crystal; symmetry; system; theory; calculated band gap Eg [eV]; observed
orthorhombic InGa2Sb3N6; Amm2, #38; -; r2SCAN; 0.00; -
orthorhombic Li5NBr2; Immm, #71; -; DD-RSH-CAM; 4.41; -
orthorhombic TbPdC2; Amm2, #38; -; PBEsol+U; 0.00; -
trigonal W2MoS2Se2Te2; P3m1, #156; +3% biaxial strain in the (0001) plane, other dimensions held; HLE17; 0.00; -
rhombohedral KSmSe2; R-3m, #166; -; v2-sregTM; 0.00; -
monoclinic ordered CuInSi0.5Ge0.5Se4; C2, #5; -; vdW-DF2; 0.86; -
tetragonal AgCuHgSnTe4; I-4, #82; -; PBEsol; 0.00; -
monoclinic Hf3RhCo4Ir4; P2/m, #10; on the lattice of Ti3RhCo4Ir4; HSE06; 0.00; -
trigonal In2Al6As7Bi; P3m1, #156; -; LDA; 0.00; -
tetragonal Mo4IrRhCu2; P4/mmm, #123; -; HSE06; 0.00; -
β-MoB; Cmcm; +1% biaxial strain in the (100) plane, other dimensions held; TASK; 0.00; unstrained MoB (β, Cmcm): band gap = 0 eV (metallic, no gap)
monoclinic ordered Cs2Cd0.5Zn0.5Ge; C2/m, #12; on the lattice of Cs4CdZnPb2; r2SCAN; 0.36; -
tetragonal Sc3HfCd4; P4/mmm, #123; -; r2SCAN; 0.00; -
monoclinic Ti3Cr2N4; C2/m, #12; at 4 GPa; PBEsol+DMFT; 0.00; -
tetragonal ScAgIn2; P4/mmm, #123; P4/mmm order with 67% unlike pairs; r2SCAN; 0.00; -
monoclinic ordered Mg0.25Hg0.75Se; C2/m, #12; -; evGW0@r2SCAN; 0.79; -